Calculated properties

r²SCAN gives orthorhombic AgAu5Zn2 in Pbam a Re ε_r at 633 nm wavelength of -12 and a dielectric loss factor ε″ at 633 nm wavelength of 5.0.